1. OH-terminated α-cristobalite SiO₂(101), 4.9 single SiOH/nm², reaction O-Cu(acac)* + N2H4 → O-Cu(NHNH2)* + Hacac (co-reactant's ligand exchange; following O-H* + Cu(acac)2 → O-Cu(acac)* + Hacac; the grafted Cu is bonded to one O of the surface), 1.63 nm² surface cell: HSE06-D3(BJ)//r2SCAN+rVV10 (remark: r2SCAN+rVV10 missed its lab check on barriers) activation barrier (from the adsorbed state) 1.74 eV, transition-state energy (relative to the separated reactants) 0.40 eV, reverse barrier (from the adsorbed products) 0.04 eV, overall barrier (largest rise from any state to a later one, desorption included) 1.85 eV